First-principles data

Calculations on the band of the symmetric C-H stretch of CH3 bonded to Si (3 modes per cell) at the reacting site before the step O-SiMe3* + InMe3 → O-InMe2* + SiMe4 (earlier: SiMe3(NMe2) binds at O-H and loses NMe2 as HNMe2) on low-cristobalite SiO2(101) (single-silanol coverage: 4.9 nm⁻²) (cell covering 1.6 square nanometres) with rev-vdW-DF2 yield an avg. bond length (stretching bonds) of 1.103 Å. With r2SCAN+rVV10, we obtain for a gain peak (mostly the C-H stretch of CH3 bonded to N; the 3rd highest in wavenumber of 3 such) in the infrared difference spectrum (after less before, reacting groups only, field normal to the surface, 20 cm-1 line width) of the step O-H* + Hf(NMe2)4 → O-Hf(NMe2)3* + HNMe2 on MgO(111) with a bridging OH density of 13.1 nm⁻² (cell covering 0.9 square nanometres) (remark: such values missed their lab check in r2SCAN+rVV10; the product may have lower forms) a vibrational frequency in the harmonic approximation of 2868 cm-1. With DFT (PBEsol), we obtain for the band of the Ga-O stretch of O bonded to two Ga and In (mixed with the In-O stretch of O bonded to two Ga and In; one mode per cell) at the reacting site after the step O-GaMe2* + H2O → O-GaMe(OH)* + CH4 (earlier: GaMe3 binds at O-H and loses Me as CH4) on amorphous InGaZnO4 with 6.9 OH per nm² (1.2 nm² cell) (remark: not checked against measurements; one small patch, and a learned potential made the glass; the product may have lower forms; rough, from few k-points) an infrared band strength per cell, summed over the two in-plane axes of 740 km/mol. With r2SCAN+rVV10, we obtain for lone cesium atom on a free-standing one-layer 1T-TiS2 membrane with two S vacancies, one in each face and as near each other as possible (relaxed adsorption geometry) a Bader charge on the Cs atom of 0.89 e, a shortest Cs–S interatomic distance of 3.70 Å and a shortest Cs–Ti interatomic distance of 4.07 Å. With r2SCAN+rVV10, we obtain for the etch step *GaF2 + F2(g) → *GaF2-F + F (on 1 P), where F is shared with Ga (F2 splitting its F-F bond; once the site has reacted with 2 F2) on uncovered GaP (110) crystal face (computational cell spanning 1.25 nm² in the surface plane) (remark: its k-points omit Γ, so the gap may be too wide; the molecule first splits at other atoms; the saddle covers only a later part of the step) a calculated electronic band gap of the thin slab in the transition structure, with surface states included of 1.84 eV. Calculations on gaseous CoCp(CO)(NCMe) (name: (acetonitrile)(carbonyl)(cyclopentadienyl)cobalt) with PBE0-D3(BJ)//ωB97X-D3(BJ) (remark: not checked against measurements) yield a vertical detachment energy of the anion (weakly bound fragments) of 1.72 eV. Calculations on an O atom (bonded to 2 In and 1 Zn; 2.57 Å from the defect) at interstitial H (charge -1; as H on metal; nearest metals Zn at 1.7 Å, In at 1.9 Å, Zn at 2.2 Å, In at 2.5 Å and Zn at 2.9 Å) in amorphous indium-zinc oxide (1:3 In:Zn) with HSE06 on r2SCAN geometries (remark: such values missed their lab check; a learned potential made the glass; usually not the lowest form at this charge) yield a ¹⁷O C_Q of -3.58 MHz. Calculations on the reaction O-H* + Si(NMe2)4 → O-Si(NMe2)3* + HNMe2 (first ligand exchange) on hydroxylated α-Al2O3(0001), with 15.3 bridging OH per nm² (1.37 nm² cell) with HSE06-D3(BJ)//r2SCAN+rVV10 (remark: not checked against measurements) yield an E(pre-reaction complex) − E(surface) − E(gas-phase reactant) of -0.95 eV, an energy of reaction ΔEr (reactants and products both separated) of -0.62 eV, an E_rxn at the preferred site among those considered (non-interacting reactants to non-interacting products) of -0.69 eV, a net energy change for adsorption plus surface reaction, starting from separated reactants and excluding product desorption of -1.11 eV and a ΔE_des (gaseous product) of 0.49 eV. Calculations on the formation of SiH(OH)(GeH3)(ONH2) and GeH4 from NH2OH and SiH(OH)(GeH3)2 in aqueous solution (non-ionized species at 1 mol·L⁻¹ in pure water, solvent not modeled explicitly) with DLPNO-CCSD(T)/CBS//B3LYP-D4 plus ωB97M-V/SMD solvation (remark: checked against only a few measurements) yield a change in Gibbs energy on reaction at 25 °C of -81.7 kJ/mol. Calculations on an In atom (bonded to 5 O; 3.36 Å from the defect) at interstitial H (charge -1; as a hydroxyl; nearest metals Zn at 2.4 Å, Ga at 2.5 Å, Zn at 2.6 Å, Ga at 2.6 Å and In at 3.1 Å) in amorphous In-Ga-Zn oxide (In:Ga:Zn = 1:4:1) with HSE06 on r2SCAN geometries (remark: such values missed their lab check, which had only other elements; a learned potential made the glass; metals trap two of the electrons, and in HSE06 such forms are almost never as stable as charge +1; includes a lasting rearrangement of the glass) yield a ¹¹⁵In quadrupolar coupling constant C_Q of -193 MHz. Calculations on a Zn atom (with a share of the trapped electrons; neighbours O at 1.98, 1.98 and 2.12 Å; nearest metal Zn at 2.50 Å; 2.16 Å from the defect) at an O vacancy holding one H (charge -1; as H on metal; the missing O was bonded to 1 In and 3 Zn; nearest metals Zn at 2.2 Å, Zn at 2.2 Å, Zn at 2.2 Å, In at 2.3 Å and Zn at 2.7 Å) in amorphous indium-zinc oxide (1:1 In:Zn) with LAK ΔSCF on r2SCAN geometries (remark: not checked against measurements; a learned potential made the glass; it may ionize in a larger cell; metals trap two of the electrons, and in HSE06 such forms are almost never as stable as charge +1; without the cell's charged background, about 0.2 eV higher per unit of positive charge) yield a Zn 2p XPS binding energy shift vs. the mean over Zn atoms in the defect-free film of 0.15 eV. With PBEsol ΔSCF on r2SCAN+rVV10 geometries, we obtain for a C atom (bonded to 3 H and Si; one of 3 alike) of intact adsorbed SiMe3(NMe2) on hydroxylated monoclinic HfO2(-111), with 2.3 terminal OH and 2.3 bridging OH per nm² (coverage 0.76 per nm²) (remark: not checked against measurements) a C 1s CLS (reference: C bonded to 3 H and 1 Si in gaseous TMSDMA) of -0.18 eV. With r2SCAN meta-GGA, we obtain for the recoil ejection of Mo from the surface of initially bare Mo(110), then modified (added H: 7.2 per nm²) (kick along the outward normal to the Mo atom, which has 10 Mo-Mo and 2 Mo-H bonds to the surface and lies 1.11 Å below the highest atom, 0.84 nm² cell at 0 K) a mean length of its Mo–Mo bonds with the surface prior to the kick of 2.87 Å, a mean Mo–H anchoring bond length, pre-kick of 2.03 Å, a q(Mo) of the kicked atom (Bader partitioning, before recoil) of 0.20 e, a mean Bader charge on the bonded H neighbors before the kick of -0.43 e and a mean Bader charge on the bonded Mo neighbors before the kick of 0.11 e. Calculations on Ti-site Ge at the energy barrier top for 1/3[-12-10] shear on (10-10) in Ti (space group P6_3/mmc, No. 194) with r2SCAN meta-GGA (remark: not checked against measurements; this method probably overstates the magnetism) yield an E_seg at the site nearest the fault plane, negative for binding of 0.326 eV and a segregation energy at the lowest-energy site near the fault (negative = bound) of -0.263 eV. Calculations on an In atom (bonded to 6 O; 3.05 Å from the defect) at interstitial H (charge -1; as H on metal; nearest metals Ga at 1.6 Å, Ga at 2.3 Å, Ga at 2.5 Å, Ga at 2.7 Å and Ga at 3.0 Å) in In-Ga-Zn oxide (amorphous, 2:3:1 metal atomic ratio) with r2SCAN meta-GGA (remark: not checked against measurements; a learned potential made the glass; usually not the lowest form at this charge; without the cell's charged background, about 0.2 eV higher per unit of positive charge; with the core hole its sign may differ) yield an initial-state In 1s core-level binding energy shift relative to the In average in the defect-free film of 0.18 eV and an In 1s binding energy shift without final-state effects, relative to the same atom in the absence of the defect of 0.04 eV. With r2SCAN+rVV10, we obtain for a carbon dangling bond with three silicon back bonds near the interface between SiO2 and the polar surfaces of 4H-SiC (0.8 Å into the 4H-SiC from interface 2, the C face, (000-1), of 4H-SiC against SiO2, total charge 0, reaction: C-H + HCl → C-Cl + H2) (remark: one path at one site in one model; an end point may not be fully relaxed; the products have a lower arrangement; not checked against measurements) an Ea,rev of 1.38 eV. Calculations on a free-standing wire, 1.26 nm across and running along [111], of TiN (space group Fm-3m, No. 225) (96-atom Ti48N48 repeat unit) with r2SCAN meta-GGA (remark: this method missed its lab check on elements' work functions; magnetic here, unlike the bulk, perhaps spuriously) yield a Φ of 3.34 eV. With r2SCAN molecular dynamics, we obtain for one impact of a neutral 5 eV H atom on free monolayer of h-BN (incident along the normal, aimed at a point 0.1 Å from the highest B atom, on a line that passes 0.10 Å from B at the top and 1.38 Å from N at the top, slab at 0 K, depths below the host's highest atom, negative above it) (remark: one trajectory, not a mean) a ΔE_pot(t = 0.3 fs) of -0.04 eV, a ΔE_pot(t = 2.3 fs) of -0.01 eV, a ΔE_pot(t = 4.4 fs) of 0.23 eV, a ΔE_pot(t = 7 fs) of 4.08 eV, a ΔE_pot(t = 7.4 fs) of 4.79 eV and a ΔE_pot(t = 10.5 fs) of 0.51 eV. Calculations on the cleavage of the Al–N bond by aqueous F⁻ in the Al(NH2)2(NH3)-NHAl(NH2)2(NH3) cluster model of AlN (plus 3 explicit H2O, etchant conc. 1 M, route beginning with attachment of the incoming group to the metal) with ωB97M-V/C-PCM//B3LYP-D4 (remark: this method missed its lab check; the metal has fewer neighbors than in many solids, so may react far more easily than its film; the metal may hold too few waters; ωB97M-V's barriers on metals are below measured ones; forms with a further bridge, which can be much lower, were left out) yield a Gibbs free energy barrier at 25 °C (largest rise from the reactants or any preceding minimum) of 67.0 kJ/mol and a base-10 logarithm of the per-bond Eyring rate in s⁻¹ at 25 °C and an etchant concentration of 1 mol L⁻¹ of 1.0. With HISS, we obtain for an In dangling bond (backed by two As and two O) with added H near the interface of Al2O3 on In-terminated InAs(001) (1.0 Å into the InAs from interface 1, its upper cation-terminated (001) face against Al2O3) (remark: one site in one model; a lower structure may be missing; not checked against measurements) a H removal energy referenced to the free atom at EF = Ev + Eg of InAs (positive if bound) of 0.85 eV. Calculations on K substituting for Hf (KHf) in ordered Hf0.5Zr0.5O2 (space group P2_1, No. 4) (ordered alloy) with HSE06 hybrid DFT yield a K–O nearest-neighbour bond length for charge -3 of 2.29 Å and a displacement of K from the lattice site in charge state -3 of 0.10 Å. With rev-vdW-DF2//r2SCAN+rVV10, we obtain for the reaction Ga* + F* + H(Me2amd)(g) → Ga(Me2amd)* + HF(g) (Me2amd = N,N'-dimethylacetamidinate) at a top Ga atom (originally bonded to 5 F) on amorphous GaF3 (1.39 nm² cell) (remark: not checked against measurements; one site of one small amorphous model) a ΔE of ligand uptake of -0.80 eV. Calculations on one Ar atom on free-standing graphene with a divacancy with HSE06-D3(BJ) on r2SCAN+rVV10 geometries (remark: r2SCAN+rVV10 missed its lab check on the few such cases measured; bonds of the sheet break open; the top is a crossing of two spin states, not a saddle; the spin crossing may be too high; partly strain, at r2SCAN+rVV10's lattice constant) yield an energy at the top of the permeation barrier, measured from the gas-phase level of 7.59 eV and an activation barrier Ea for the physisorbed species to penetrate the sheet of 7.69 eV. With r2SCAN meta-GGA, we obtain for an O atom (bonded to 4 Zn; 2.71 Å from the defect) at an O vacancy holding one H (charge -1; as H on metal; the missing O was bonded to 2 Ga and 2 Zn; nearest metals Zn at 1.3 Å, Ga at 1.9 Å, Ga at 2.4 Å, Zn at 2.5 Å and Zn at 2.9 Å) in In-Ga-Zn oxide (amorphous, 1:1:4 metal atomic ratio) (remark: such values missed their lab check; a learned potential made the glass; metals trap two of the electrons, and in HSE06 such forms are almost never as stable as charge +1) a ¹⁷O C_Q of 2.36 MHz and an electric field gradient asymmetry parameter of 0.60.